When a two-dimensional (2D) nanosheet of PtS₂Se₂Sn (No. 8) (thickness of 4 layers) is calculated with HSE06+D3 (remark: doubtful), the ionization energy is 4.96 eV. When a Mg_Ga center (site 1 of 4) in ordered GaP₀.₂₅Sb₀.₇₅ (No. 160) (1-in-16 replacement) is calculated with DFT (r2SCAN), the density of states N(E) averaged over approximately E_F ± 0.4 eV is 0.127 states/eV per atom. We ran DFT-PBEsol on GeNi₃Si₂Ti₃(101̄0) (No. 189) (5.3-Å-thick slab) and found that its surface energy per unit area is 2.95 J/m2. When a Cu_Cd center (site 2 of 2) in Cd₂HgMg₃S₆ (No. 8) (1-in-6 replacement) is calculated with DFT (r2SCAN), the lattice constant a is 13.50 Å, the b is 4.104 Å, the c is 11.26 Å, the avg. dopant–NN distance (4 neighbors) is 2.322 Å and the atomic volume change ΔΩ/Ω_0 is -1.892 %. We ran optB86b-vdW on an I_S center (site 5 of 10) in Mo₂NbS₁₀Ta₂ (No. 1) (1-in-20 replacement) and found that its density of states N(E) averaged over approximately E_F ± 0.4 eV is 0.402 states/eV per atom. When Ca₃CoMn₂P₆Ru₃ (No. 22) is calculated with SOGGA11, the density of states N(E) averaged over approximately E_F ± 0.4 eV is 0.569 states/eV per atom. We ran hybrid DFT (HSE06) on a two-dimensional (2D) nanosheet of BrCrSe (No. 59) (thickness of 2 layers) and found that its electron affinity (EA) is 5.55 eV. When AgInTi(100) (No. 12) (7.1-Å-thick slab) is calculated with DFT (r2SCAN), the density of states N(E) averaged over approximately E_F ± 0.2 eV is 0.719 states/eV per atom and the largest on-site spin moment is 1.261 μB. When F₆PdZn₂ (No. 162) is calculated with r²SCAN+SOC (remark: doubtful: a missing or small moment may come from starting with too little spin, or none), the density of states N(E) averaged over approximately E_F ± 0.4 eV is 0.572 states/eV per atom. When AgAsBaTe₃(110) (No. 11) (3.9-Å-thick slab) is calculated with PET-OMAD-S (machine-learned potential), the surface energy per unit area is 0.37 J/m2. We ran DFT-PBEsol on AlRhRuSi(110) (No. 216) (8.3-Å-thick slab) and found that its density of states N(E) averaged over approximately E_F ± 0.2 eV is 0.418 states/eV per atom. We ran DFT (r2SCAN) on a thin film exposing the (0001) face of InSn₃ (approx. thickness 11 Å, Al instead of the outermost In) and found that its calculated band gap E_g is 0.00 eV. When Al₃IrPd₂Y₃(101̄0) (No. 189) (12.1-Å-thick slab) is calculated with hybrid DFT (HSE06) (remark: doubtful: it includes the strain energy of another functional's geometry), the surface energy per unit area is 1.33 J/m2. When a V_Ni× center in Cu₇Ni (No. 10) (cell size N_atoms = 32) is calculated with hybrid DFT (HSE06), the density of states N(E) averaged over approximately E_F ± 0.4 eV is 0.270 states/eV per atom. When CaO₆PbSn₂ (No. 38) is calculated with hybrid DFT (HSE06), the calculated max. energy gap near E_F is 3.208 eV and the calculated energy of the lowest unoccupied state relative to the highest occupied state is 3.208 eV. We ran DFT (LDA) on CoGeSc₂Si (No. 12) (remark: doubtful: it includes the strain energy of another functional's geometry) and found that its ΔH_f is -0.89 eV/atom. We ran DFT-PBEsol on a thin film exposing the (100) face of PdPtZn₄ (thickness ≈ 8 Å, indices referred to the ordered cell, Mg substituted for the outermost Zn) and found that its WF is 3.11 eV. We ran HISS on the (11-20) surface of Cd3ZnS4 (R3m) (4.0 Å film) and found that its calculated minimum vertical band gap is 3.650 eV. When Si₄Y₃ (No. 63) is calculated with DFT-PBEsol, the ΔH_f is -0.82 eV/atom. We ran DFT (LDA) on AgPS(100) (No. 62) (17.7-Å-thick slab) (remark: doubtful: it includes the strain energy of another functional's geometry) and found that its surface energy per unit area is 0.39 J/m2. When a V_In× center (site 3 of 4) in As₃Ga₂In₄Sb₃ (No. 1) (cell size N_atoms = 36) is calculated with DFT (r2SCAN), the mean outward displacement of first-shell atoms from the defect site is -0.299 Å and the maximum host-atom displacement is 0.347 Å. When AgMgSn(110) (No. 139) (9.0-Å-thick slab) is calculated with DFT (r2SCAN), the mean nearest-neighbour (NN) spacing is 2.836 Å, the slab thickness between the outermost nuclei is 7.158 Å and the shortest interatomic distance is 2.757 Å. We ran DFT (r2SCAN) on a thin film exposing the (101̄0) face of BiNa₃Sb₂Sr₃ (thickness ≈ 14 Å, indices referred to the ordered cell, Ba substituted for the outermost Sr) and found that its electron affinity (EA) is 1.68 eV. We ran r²SCAN+SOC on BiGa₂Ge(110) (No. 122) (8.5-Å-thick slab) (remark: doubtful: it includes the strain energy of another functional's geometry) and found that its surface energy per unit area is 0.52 J/m2.